Simulation summary

## antipolar orthorhombic (Pbca) ZrO2 with N on 1.56% of the anion sites and H on 1.56% of the anion sites, stress-free, Zr32O62NH cell
r²SCAN+rVV10 results
average AIM (Bader) charge of Zr: 2.68 e
average AIM (Bader) charge of O: -1.35 e
average AIM (Bader) charge of N: -1.69 e
average AIM (Bader) charge of H: -0.64 e